First-principles data

SevenNet-l3i5 (machine-learned potential) run on NaLaTi2O6 (P4/mmm) (remark: without LO-TO splitting) finished: highest zone-center phonon frequency = 752 cm⁻¹
PBE+D3(BJ) run on Sn4S5Se3 (P3m1), +1.6% biaxial strain in the (0001) plane finished: energy relative to the unstrained cell = 4.803 meV/atom, mean in-plane stress, positive in tension = 2.013 GPa
DFT-LDA run on Ga10 Hf1 Mn2 Sr1 (Pmmm, #47), +2.4% biaxial strain in the (001) plane finished: density of states within about 0.4 eV of the Fermi level = 0.626 states/eV per atom, energy relative to the unstrained cell = 11.89 meV/atom, mean in-plane stress, positive in tension = 4.500 GPa
HSE06@PBE run on GaAl2P3 (Cm) finished: computed band gap = 2.35 eV
r2SCAN meta-GGA run on Al2 B1 In1 P4 (P3m1, #156), -0.75% uniaxial strain along [0001] finished: computed band gap = 0.36 eV
LAK run on Ba3Sr3Sn2S2 (P-4m2) (remark: doubtful: the gap is so narrow that the bands may be crossed or inverted) finished: computed smallest direct gap = 0.016 eV
DFT (PBEsol) run on C6 Hf1 Si5 (P3m1, #156) finished: formation energy = -0.15 eV per atom
HSE06@PBE run on ZrSnN2Cl2, sheet, -2% biaxial strain in its plane finished: computed band gap = 2.68 eV
DFT (PBE) run on HfZrN2 (P4/nmm), on the lattice of HfTiN2 finished: mean distance to the nearest neighbour = 2.187 Å, mean distance from the Zr site to its 6 nearest neighbours = 2.218 Å
r²SCAN+rVV10 run on B6 N7 Sc1 (Fmm2, #42) finished: mean electron effective mass = 0.68 electron masses
DFT (PBEsol) run on Fe1 Ni1 (Pmmn, #59), -2% biaxial strain in the (001) plane (remark: doubtful) finished: energy relative to the unstrained cell = 10.15 meV/atom
DFT (PBEsol) run on MnGaAlS4, sheet (remark: not the ground state) finished: net magnetic moment = 0.64 μB per atom
SevenNet-0+D3(BJ) (machine-learned potential) run on gamma-indium monoselenide, -3% uniaxial strain along [0001], other dimensions held (remark: without LO-TO splitting) finished: highest zone-center phonon frequency = 240 cm⁻¹ [experiment: unstrained InSe (γ (3R), R3m): highest zone-centre phonon 225 cm⁻¹ (single crystal, A1 nonpolar mode, Raman scattering)]
DFT-LDA run on ferroelectric orthorhombic hafnia, +2.4% biaxial strain in the (010) plane (remark: doubtful) finished: mean electron effective mass = 1.33 electron masses
DFT (PBE) run on Si1 V1 (Amm2, #38), -0.5% uniaxial strain along [001] finished: lattice constant a = 3.883 Å, lattice constant b = 2.999 Å, lattice constant c = 4.528 Å, density = 4.977 g/cm³, mean distance to the nearest neighbour = 2.530 Å, shortest distance from Si to its first shell of neighbours = 2.530 Å
GW (G₀W₀@PBE) run on Al1 As1 In1 P1 (Pmm2, #25) finished: computed band gap = 1.47 eV